[r²SCAN+rVV10] InGeAsS (No. 156): root mean square atomic displacement (S, ∥ c, 298 K) = 0.143 Å, root-mean-square displacement of sulfur perpendicular to the c axis at 298 K = 0.106 Å
[r²SCAN+U] Bi12MnO20 (C2): rms displacement u_rms of Bi along [100] at T = 298 K = 0.098 Å, rms displacement of Bi along the b axis at 298 K = 0.096 Å, root mean square atomic displacement (Bi, ∥ c, 298 K) = 0.097 Å, rms displacement u_rms of Mn along [100] at T = 298 K = 0.093 Å, rms displacement of Mn along the b axis at 298 K = 0.088 Å, root mean square atomic displacement (Mn, ∥ c, 298 K) = 0.086 Å
[r²SCAN+U] Zn2MnO3 (Cc): rms displacement u_rms of Zn along [100] at T = 298 K = 0.092 Å, rms displacement of Zn along the b axis at 298 K = 0.091 Å, root mean square atomic displacement (Zn, ∥ c, 298 K) = 0.092 Å, rms displacement u_rms of Mn along [100] at T = 298 K = 0.096 Å, rms displacement of Mn along the b axis at 298 K = 0.094 Å, root mean square atomic displacement (Mn, ∥ c, 298 K) = 0.099 Å
[r2SCAN] Cu₂Sc₂Ge₄O₁₃ (No. 11): rms displacement u_rms of Cu along [100] at T = 298 K = 0.105 Å, rms displacement of Cu along the b axis at 298 K = 0.109 Å, root mean square atomic displacement (Cu, ∥ c, 298 K) = 0.069 Å, rms displacement u_rms of Sc along [100] at T = 298 K = 0.075 Å, rms displacement of Sc along the b axis at 298 K = 0.071 Å, root mean square atomic displacement (Sc, ∥ c, 298 K) = 0.066 Å
[r2SCAN] SrPtRuO₆ (No. 149): root mean square atomic displacement (Sr, ∥ c, 298 K) = 0.082 Å, root-mean-square displacement of strontium perpendicular to the c axis at 298 K = 0.098 Å, root mean square atomic displacement (Pt, ∥ c, 298 K) = 0.081 Å, root-mean-square displacement of platinum perpendicular to the c axis at 298 K = 0.066 Å, root mean square atomic displacement (Ru, ∥ c, 298 K) = 0.085 Å, root-mean-square displacement of ruthenium perpendicular to the c axis at 298 K = 0.069 Å
[r²SCAN+rVV10] Ag₂ScAlSe₄ (No. 31): rms displacement u_rms of Ag along [100] at T = 298 K = 0.235 Å, rms displacement of Ag along the b axis at 298 K = 0.205 Å, root mean square atomic displacement (Ag, ∥ c, 298 K) = 0.188 Å, rms displacement u_rms of Sc along [100] at T = 298 K = 0.134 Å, rms displacement of Sc along the b axis at 298 K = 0.144 Å, root mean square atomic displacement (Sc, ∥ c, 298 K) = 0.152 Å
[r²SCAN+rVV10] Ba₂OS (No. 31): rms displacement u_rms of S along [100] at T = 298 K = 0.105 Å, rms displacement of S along the b axis at 298 K = 0.102 Å, root mean square atomic displacement (S, ∥ c, 298 K) = 0.111 Å
[r²SCAN+rVV10] CdZn4Te4Se (Imm2): rms displacement u_rms of Te along [100] at T = 298 K = 0.109 Å, rms displacement of Te along the b axis at 298 K = 0.108 Å, root mean square atomic displacement (Te, ∥ c, 298 K) = 0.110 Å, rms displacement u_rms of Se along [100] at T = 298 K = 0.117 Å, rms displacement of Se along the b axis at 298 K = 0.105 Å, root mean square atomic displacement (Se, ∥ c, 298 K) = 0.117 Å
[r²SCAN+U] Cs₃Mo₄O₄(PO₄)₃ (No. 1): rms displacement u_rms of Cs along [100] at T = 298 K = 0.183 Å, rms displacement of Cs along the b axis at 298 K = 0.185 Å, root mean square atomic displacement (Cs, ∥ c, 298 K) = 0.188 Å, rms displacement u_rms of Mo along [100] at T = 298 K = 0.078 Å, rms displacement of Mo along the b axis at 298 K = 0.080 Å, root mean square atomic displacement (Mo, ∥ c, 298 K) = 0.078 Å
[r²SCAN+U] Mg2MnWO6 (R3): root mean square atomic displacement (Mg, ∥ c, 298 K) = 0.078 Å, root-mean-square displacement of magnesium perpendicular to the c axis at 298 K = 0.074 Å, root mean square atomic displacement (Mn, ∥ c, 298 K) = 0.083 Å, root-mean-square displacement of manganese perpendicular to the c axis at 298 K = 0.073 Å, root mean square atomic displacement (W, ∥ c, 298 K) = 0.057 Å, root-mean-square displacement of tungsten perpendicular to the c axis at 298 K = 0.057 Å
[r2SCAN] Sr3La(CN2)2F5 (Cm): rms displacement u_rms of Sr along [100] at T = 298 K = 0.088 Å, rms displacement of Sr along the b axis at 298 K = 0.093 Å, root mean square atomic displacement (Sr, ∥ c, 298 K) = 0.091 Å, rms displacement u_rms of La along [100] at T = 298 K = 0.077 Å, rms displacement of La along the b axis at 298 K = 0.080 Å, root mean square atomic displacement (La, ∥ c, 298 K) = 0.077 Å
[r2SCAN] Cu2SnSe2S (Cmc21): rms displacement u_rms of Se along [100] at T = 298 K = 0.100 Å, rms displacement of Se along the b axis at 298 K = 0.107 Å, root mean square atomic displacement (Se, ∥ c, 298 K) = 0.104 Å, rms displacement u_rms of S along [100] at T = 298 K = 0.105 Å, rms displacement of S along the b axis at 298 K = 0.102 Å, root mean square atomic displacement (S, ∥ c, 298 K) = 0.100 Å
[r²SCAN+U] CaVF6 (P-1): rms displacement u_rms of F along [100] at T = 298 K = 0.172 Å, rms displacement of F along the b axis at 298 K = 0.172 Å, root mean square atomic displacement (F, ∥ c, 298 K) = 0.170 Å
[r²SCAN+rVV10] CdInAsS (No. 160): root mean square atomic displacement (S, ∥ c, 298 K) = 0.115 Å, root-mean-square displacement of sulfur perpendicular to the c axis at 298 K = 0.117 Å
[r²SCAN+rVV10] Al3AsSe3 (Cm): rms displacement u_rms of Se along [100] at T = 298 K = 0.102 Å, rms displacement of Se along the b axis at 298 K = 0.113 Å, root mean square atomic displacement (Se, ∥ c, 298 K) = 0.101 Å
[r²SCAN+rVV10] Al5Sb3Te3 (Pmm2): rms displacement u_rms of Te along [100] at T = 298 K = 0.128 Å, rms displacement of Te along the b axis at 298 K = 0.109 Å, root mean square atomic displacement (Te, ∥ c, 298 K) = 0.113 Å
[r²SCAN+rVV10] NH4BAsO4F (Cc): rms displacement u_rms of N along [100] at T = 298 K = 0.126 Å, rms displacement of N along the b axis at 298 K = 0.121 Å, root mean square atomic displacement (N, ∥ c, 298 K) = 0.112 Å, rms displacement u_rms of H along [100] at T = 298 K = 0.193 Å, rms displacement of H along the b axis at 298 K = 0.182 Å, root mean square atomic displacement (H, ∥ c, 298 K) = 0.182 Å
[r2SCAN] Cu₂HgGeSe₂S₂ (No. 42): rms displacement u_rms of S along [100] at T = 298 K = 0.101 Å, rms displacement of S along the b axis at 298 K = 0.102 Å, root mean square atomic displacement (S, ∥ c, 298 K) = 0.106 Å
[r²SCAN+U] Bi₂NiInO₆ (No. 7): rms displacement u_rms of Bi along [100] at T = 298 K = 0.072 Å, rms displacement of Bi along the b axis at 298 K = 0.072 Å, root mean square atomic displacement (Bi, ∥ c, 298 K) = 0.081 Å, rms displacement u_rms of Ni along [100] at T = 298 K = 0.068 Å, rms displacement of Ni along the b axis at 298 K = 0.074 Å, root mean square atomic displacement (Ni, ∥ c, 298 K) = 0.067 Å
[r²SCAN+rVV10] Cd5Te4S (R3m): root mean square atomic displacement (Cd, ∥ c, 298 K) = 0.165 Å, root-mean-square displacement of cadmium perpendicular to the c axis at 298 K = 0.163 Å, root mean square atomic displacement (Te, ∥ c, 298 K) = 0.146 Å, root-mean-square displacement of tellurium perpendicular to the c axis at 298 K = 0.147 Å, root mean square atomic displacement (S, ∥ c, 298 K) = 0.137 Å, root-mean-square displacement of sulfur perpendicular to the c axis at 298 K = 0.124 Å
[r2SCAN] low-cristobalite AlPO4 (C2221): rms displacement u_rms of O along [100] at T = 298 K = 0.140 Å, rms displacement of O along the b axis at 298 K = 0.140 Å, root mean square atomic displacement (O, ∥ c, 298 K) = 0.127 Å
[r²SCAN+rVV10] SrCl₂·6H₂O (No. 150): root mean square atomic displacement (Sr, ∥ c, 298 K) = 0.107 Å, root-mean-square displacement of strontium perpendicular to the c axis at 298 K = 0.126 Å, root mean square atomic displacement (O, ∥ c, 298 K) = 0.172 Å, root-mean-square displacement of oxygen perpendicular to the c axis at 298 K = 0.146 Å, root mean square atomic displacement (H, ∥ c, 298 K) = 0.233 Å, root-mean-square displacement of hydrogen perpendicular to the c axis at 298 K = 0.195 Å
[r²SCAN+rVV10] CdS (R3m): root mean square atomic displacement (Cd, ∥ c, 298 K) = 0.145 Å, root-mean-square displacement of cadmium perpendicular to the c axis at 298 K = 0.137 Å, root mean square atomic displacement (S, ∥ c, 298 K) = 0.129 Å, root-mean-square displacement of sulfur perpendicular to the c axis at 298 K = 0.124 Å
[r2SCAN] CaAl2Sb2O7 (R32): root mean square atomic displacement (O, ∥ c, 298 K) = 0.111 Å, root-mean-square displacement of oxygen perpendicular to the c axis at 298 K = 0.103 Å